In₂Au₂Pd (space group R3̄m, no. 166)
functional: r2SCAN
states at the Fermi level: 0.26 per eV per atom

SnRu₆Zr₅ (space group Immm, no. 71)
functional: r2SCAN
permittivity at 633 nm (ε1): 13
permittivity at 633 nm (ε2): 22

C₅H₁₁NO (space group P2₁/c, no. 14)
functional: r2SCAN+rVV10
electrons per atom (filled shells, N 2p): 4.2
band centre from the valence band top (filled shells, N 2p): -4.57 eV

AgPd₃Sb₈ (space group R3̄, no. 148)
functional: r2SCAN
states at the Fermi level per eV per atom of its element (Pd 4d): 0.17
states at the Fermi level per eV per atom of its element (Ag 4d): 0.11
states at the Fermi level per eV per atom of its element (Sb 5s): 0.049
states at the Fermi level per eV per atom of its element (Sb 5p): 0.36

IrY₂Te (space group R3m, no. 160)
functional: r2SCAN+rVV10
permittivity at 633 nm (ε1): 6.8
permittivity at 633 nm (ε2): 10

Mg3RhPt2 (space group P4/mmm)
functional: r2SCAN
volume: 15.1 Å³ per atom

VUAgO₆ (space group P2₁/c, no. 14)
functional: r2SCAN
nearest neighbours (V–O): 1.61 Å
nearest neighbours (U–O): 1.81 Å
nearest neighbours (Ag–O): 2.25 Å

Sn₄HfSc (space group Amm2, no. 38)
functional: r2SCAN
electrons per atom (filled shells, Sc 3d): 2.0
band centre from the Fermi level (filled shells, Sc 3d): -1.73 eV
electrons per atom (filled shells, Hf 5d): 3.2
band centre from the Fermi level (filled shells, Hf 5d): -2.31 eV
electrons per atom (filled shells, Sn 5s): 1.4
band centre from the Fermi level (filled shells, Sn 5s): -7.53 eV

Ta4CSe5 (space group C2/m)
functional: r2SCAN
states at the Fermi level: 0.21 per eV per atom

Al₅AgY₆ (space group Cmmm, no. 65)
functional: r2SCAN
resistivity times mean free path along worst axis: 28.4 ×10⁻¹⁶ Ω m²

CuPb₂Cl₆ (space group P2₁/c, no. 14)
functional: r2SCAN+U+rVV10
sizes of spin moments (with spin-orbit coupling, Cu): 0.59 μB
net spin moment (with spin-orbit coupling): 1.00 μB per formula unit

Ru₁₉La₅P₁₂ (space group P6̄2m, no. 189)
functional: r2SCAN
states at the Fermi level: 0.48 per eV per atom

C₁₂H₁₉Cl₃N₂O (space group P1, no. 1)
functional: r2SCAN+rVV10
mean Bader charge (C): 0.14 e
mean Bader charge (H): 0.16 e
mean Bader charge (O): -1.17 e
mean Bader charge (N): -1.18 e
mean Bader charge (Cl): -0.42 e

Ni₅Sr₆O₁₅ (space group R32, no. 155)
functional: r2SCAN+U shifted to the HSE06 gap
computed onset above band gap: 0.09 eV
onset of direct absorption at 10 per μm: 2.77 eV
direct absorption at 589 nm: 0.00 per μm
efficiency of an ideal solar cell 0.5 μm thick by direct absorption: 13.5 %

CoNiY₂O₆ (space group R3̄, no. 148)
functional: r2SCAN+U
elastic constant (C15): -30.5 GPa

Bi5Nb2O12 (space group C2/m)
functional: r2SCAN
energy above hull: 111 meV/atom
cohesive energy: 4.87 eV/atom
density: 8.32 g/cm³
formation energy with spin-orbit coupling: -1.668 eV/atom

CsBeCl3 (space group C2/m)
functional: r2SCAN+rVV10
energy above hull: 0.0 meV/atom
cohesive energy: 3.77 eV/atom
density: 3.00 g/cm³

Ni₄Zr₃Si₄ (space group Immm, no. 71)
functional: r2SCAN
resistivity times mean free path along worst axis: 98.2 ×10⁻¹⁶ Ω m²

C₆H₁₂N₂O₂S (space group P1̄, no. 2)
functional: r2SCAN+rVV10 shifted to the HSE06 gap
refractive index at 589 nm (at 35° from a): 1.63
refractive index at 589 nm (at 23° from c): 1.75
refractive index at 589 nm (at 45° from b): 1.84

Al₃Ba₃N₅ (space group P1̄, no. 2)
functional: HSE06
computed least direct gap: 2.94 eV
computed band gap with spin-orbit coupling: 2.80 eV

Ir₂Ta₂Sr (space group I4/mmm, no. 139)
functional: r2SCAN
resistivity times mean free path along worst axis: 25.0 ×10⁻¹⁶ Ω m²

baria (space group P6₃/mmc, no. 194)
functional: r2SCAN+rVV10
volume: 24.6 Å³ per atom

MnLiOTe (space group Pmma, no. 51)
functional: r2SCAN
volume: 17.7 Å³ per atom

La2Ni9Ga (space group Cmmm)
functional: r2SCAN
resistivity times mean free path along worst axis: 16.4 ×10⁻¹⁶ Ω m²
spin polarisation of current: 15 %